Formula, Case, Method, Result
[MoO3(C2H5O2)]- in aqueous media, "trigonal bipyramidal, singlet, ligand bound by 1 alcohol O and 1 alcohol OH, protonated at coordinated alcohol O; ligand, in any protonation state: ethylene glycol", B3LYP-D4/C-PCM with 12 explicit outer waters, mean bond length from Mo to the ligand's alcohol O 1.932 Å; mean bond length from Mo to the ligand's alcohol OH 2.558 Å; mean bond length from Mo to oxo 1.744 Å; number of hydrogen bonds donated to the outer waters 1; number of hydrogen bonds accepted from the outer waters 7
aqueous [MoO2(C4H3O5)(OH)]²⁻, "octahedral, singlet, ligand bound by 1 alcohol O and 2 carboxyl O; ligand, in any protonation state: L-malate", B3LYP-D4/C-PCM with 12 explicit outer waters, mean bond length from Mo to the ligand's alcohol O 1.974 Å; mean bond length from Mo to the ligand's carboxyl O 2.298 Å; mean bond length from Mo to oxo 1.713 Å; mean bond length from Mo to hydroxide 1.918 Å; number of hydrogen bonds donated to the outer waters 1; number of hydrogen bonds accepted from the outer waters 9